Q: What does PBEsol give for the (110) surface of MnAu4 (I4/m) (9.1 Å film)?
A: The surface energy σ is 1.42 J/m².